At the r2SCAN with a full core hole level, the mean spectrum of 8 random O atoms in a-InGaZnO4 (low density, 5.24 g/cc) (quenched, defect-free, sample ID 8, 1 eV broadening applied, energy calibrant: measured ZnO peak) (remark: such values missed their lab check; a learned potential made the glass) shows an onset energy of the oxygen K-edge NEXAFS spectrum at the 0.25 Mb level of 531.84 eV, an O K-edge absorption centroid position in the 528–548 eV window of 538.35 eV, an E_peak (O K-edge XAS, peak 1 of 2) of 534.0 eV and an energy of the 2nd of 2 maxima in the oxygen K-edge X-ray absorption spectrum of 537.6 eV.